## wurtzite gallium(III) nitride [P6₃mc], vacant Ga site paired with a B substitutional on Ga, total spin moment of 2 μB in the -1 charge state and 1 μB in the -2 charge state
HSE06 + one-dimensional multiphonon theory results
remark: from an extrapolated curve; such values missed their lab check badly, and real capture can be far faster
direct NMP electron capture cross section, 300 K, charge state -1: 3.5e-21 cm²
direct NMP electron capture cross section, 150 K, charge state -1: 5.1e-22 cm²
direct NMP electron capture cross section, 450 K, charge state -1: 1.4e-20 cm²
direct multiphonon rate coefficient for electron capture at T = 300 K into the defect with initial charge q = -1: 9.2e-14 cm³/s
thermal activation energy of σn near 300 K, electron capture at q = -1: 0.08 eV